Simulation summary

matlockite-type BaFCl(100) surface (P4/nmm, #129), 6.5 Å thick layer by DFT (PBE) => ionization energy 5.70 eV